Q: What does ωB97M-V/SMD//B3LYP-D4 with no outer waters give for aqueous [Zn(C6H5O7)(H2O)3]⁻ (octahedral, singlet, ligand bound by 1 alcohol OH and 2 carboxyl O, protonated at coordinated alcohol O; ligand, in any protonation state: citrate)?
A: The intrinsic atomic orbital partial charge on zinc is 1.56 e, the intrinsic atomic orbital charge on the citrate ligand is -2.76 e, the mean IAO fragment charge per aquo ligand is 0.06 e and the IAO charge on the most positive H is 0.434 e.